DFT results

monoclinic NaZrO(PO₄) (C2/c)
functional: r2SCAN
density: 3.65 g/cm³
energy above competing phases: 17 meV/atom
cohesive energy: 5.98 eV/atom

tetragonal Li₂YP₂ (I4/mmm)
functional: r2SCAN
density: 3.33 g/cm³
energy above competing phases: 210 meV/atom
cohesive energy: 3.80 eV/atom
states at Fermi level: 0.41 per eV per atom

trigonal PbBrCl (P3m1)
functional: rev-vdW-DF2
density: 5.38 g/cm³
energy above competing phases: 64 meV/atom

hexagonal Hf₂CBi (P6₃/mmc)
functional: r2SCAN
density: 13.23 g/cm³
cohesive energy: 6.32 eV/atom
states at Fermi level: 0.407 per eV per atom

tetragonal InSn₂Br₅ (I4/mcm)
functional: optB86b-vdW
density: 5.18 g/cm³
energy above competing phases: -14 meV/atom

triclinic MgNbC₂O₅ (P1̄)
functional: r²SCAN+rVV10
density: 3.08 g/cm³
energy above competing phases: 263 meV/atom
cohesive energy: 6.26 eV/atom

monoclinic Tl₃Cu₃Ta₂S₈ (C2)
functional: r2SCAN
density: 5.87 g/cm³
energy above competing phases: -8 meV/atom
cohesive energy: 4.38 eV/atom

hexagonal BaCaAs₂ (P6̄2m)
functional: r²SCAN+rVV10
density: 4.38 g/cm³
energy above competing phases: 35 meV/atom
cohesive energy: 3.90 eV/atom

Y2PaC2H3 (R-3m)
functional: r2SCAN
density: 7.25 g/cm³
energy above competing phases: -12 meV/atom
cohesive energy: 5.30 eV/atom

AgZn2GaTe4 (P-42m)
functional: r²SCAN+rVV10
density: 5.83 g/cm³
energy above competing phases: 24 meV/atom
cohesive energy: 2.84 eV/atom

tetragonal Li₃AlP₂ (P4̄m2)
functional: r²SCAN+rVV10
density: 1.92 g/cm³
cohesive energy: 3.43 eV/atom
experiment: Li3AlP2 (orthorhombic): density 1.9 g/cm³

hexagonal TaSb (P6̄m2)
functional: r2SCAN
density: 11.96 g/cm³
energy above competing phases: 225 meV/atom
cohesive energy: 5.23 eV/atom
states at Fermi level: 0.15 per eV per atom